gas-phase reaction MoBr5 + NH3 → MoBr4(NH2) + HBr by CCSD(T)//PBE0-D3(BJ) (remark: not checked against measurements; the barrier from the reactants' complex may be much higher) → Δ‡H (one step, 298 K, from separated reactants) 36.1 kJ mol⁻¹
dissociative electron attachment to gas-phase SeCl yielding Cl⁻ and Se by ωB97M-V//ωB97X-D3(BJ) (remark: not checked against measurements) → thermochemical reaction threshold ΔE(0 K) -0.86 eV
indium phosphide (F4̄3m), CTB on (111), a rotation twin, under 3% compressive strain along the plane's normal, counting the work against that constant stress by HSE06 on r2SCAN geometries (remark: not checked against measurements) → fault energy per unit area 11.1 mJ/m²
amorphous Si3N4 with 4.3 NH2 and 4.3 NH per nm², reaction N-H* + HfCl4 → N-HfCl3* + HCl at a full inhibitor layer of dichlorodimethylsilane (bound by SiMe2Cl2 + H* → SiC2H6Cl* + HCl; 2.6 per nm²), less one molecule per cell,, 1.16 nm² cell, gas at 10 Pa by transition-state theory on ωB97M-V//r2SCAN+rVV10 (remark: not checked against measurements; from a constrained structure, not a true saddle; its edge-sharing tetrahedra may be unusually reactive; one patch of a glass that a learned potential made; the products lie above the transition state; the slab has a lower form; with estimated vibrations) → lg(r_net / s⁻¹) per site, competing pathways excluded, T = 150 °C -1.6, lg(r_net / s⁻¹) per site, competing pathways excluded, T = 250 °C 1.4, lg(r_net / s⁻¹) per site, competing pathways excluded, T = 350 °C 3.1
V_O with added H near the a-HfO₂/a-InGa₃Zn₂O₈ interface, 1.4 Å into the amorphous InGa3Zn2O8 from interface 1 by r2SCAN meta-GGA (remark: one site in one model; the passivant doesn't stay bonded at the defect; its depth differs with its charge; this method missed its lab check) → O-H bond distance, charge state +3 0.991 Å, harmonic O-H stretch frequency at charge +3 3215 cm-1, anharmonic O-H stretch vibration wavenumber, q = +3 2874 cm-1, harmonic O-D stretching-mode wavenumber in the +3 charge state 2340 cm-1, anharmonic O-D stretch wavenumber at charge state +3 2163 cm-1
Hf₄NiP (P4/mcc), r2SCAN structure by HSE06 hybrid DFT → ρλ along the a axis at constant λ 23.7 ×10⁻¹⁶ Ω m², c-axis ρ₀λ figure of merit in the constant-mean-free-path approximation 13.9 ×10⁻¹⁶ Ω m², ρλ product (constant mean free path, from the direction-averaged conductivity) 19.2 ×10⁻¹⁶ Ω m²
SiMe3Cl adsorbed on bare monoclinic HfO2(001), coverage 0.95 per nm², intact by rev-vdW-DF2//r2SCAN+rVV10 (remark: not checked against measurements; the surface is metastable, as it has a lower form; at best metastable, as a reacted form is lower in r2SCAN+rVV10; a bond of the surface opens) → binding energy to the surface (negative if bound) -1.12 eV
antiperovskite CInY₃, r2SCAN structure by DFT (PBEsol) (remark: its Fermi surface is small, so slight doping could change this greatly) → average carrier speed at the Fermi level 2.03 ×10⁵ m/s
oxygen interstitial in the subsurface region of Al₃Ta(110) (Al-terminated), the most weakly bound atom of an adsorbed layer of 4.3 O atoms/nm² (3 per cell), with the others left on the surface, most stable site up to 2.15 Å deep by RPBE on rescaled rev-vdW-DF2 geometries (remark: the same calculation in rev-vdW-DF2 missed its lab check on pure metals) → energy relative to the adsorbed state O* 2.06 eV
InGaZnO₄ with an amorphous structure, O atom (bonded to 2 In, 1 Ga and 1 Zn; 3.70 Å from the defect) at an O vacancy (charge +2; the missing O was bonded to 2 In and 1 Ga; nearest metals In at 2.3 Å, Ga at 2.9 Å, In at 3.0 Å, Ga at 3.7 Å and Ga at 3.8 Å) by HSE06 on r2SCAN geometries (remark: such values missed their lab check; a learned potential made the glass; the sign means little, as η is near 1) → ¹⁷O QCC (C_Q) 2.72 MHz
tungstenite (tungsten disulfide) (P6₃/mmc), silicon atom occupying a tungsten lattice site (SiW) by r2SCAN+rVV10 with HSE06 band edges → (−1/0) charge transition level above the VBM 0.50 eV, (−1/0) charge transition level below the CBM 1.08 eV, (−2/−1) charge transition level above the VBM 0.87 eV, (−2/−1) charge transition level below the CBM 0.71 eV
Ge (001) (2×1 phase, H-capped elsewhere), band of the Ge-Si stretch of SiH3 bonded to Ge (2 modes per cell) at the reacting site after the step Si2H6(g) → SiH3* + SiH3* (at the two atoms of one dimer (bare Ge and bare Ge)), 2.6 nm² cell by rev-vdW-DF2 (remark: the product may have lower forms) → average bond length for the stretching mode 2.396 Å